CaAgZnAl [F-43m] was studied in r²SCAN, where its interband ε2 (0.5 eV) equals 20, its interband ε2 (0.75 eV) equals 13, its interband ε2 (1 eV) equals 19, its interband ε2 (1.25 eV) equals 41, its interband ε2 (1.5 eV) equals 43 and its interband ε2 (2 eV) equals 16.